{"formula": "C2GeSi", "sg": "P4/mmm, #123", "xc": "RPBE", "remark": "doubtful", "energy of mixing from GeC and SiC in the Fm-3m structure [meV/atom]": 71.01}
{"formula": "C4Ge3Si", "sg": "Pm-3m, #221", "xc": "MACE-MPA-0 (machine-learned potential)", "remark": "doubtful: the cell and its end members may not have kept one structure", "energy of mixing from GeC and SiC in the Fm-3m structure [meV/atom]": 35.89}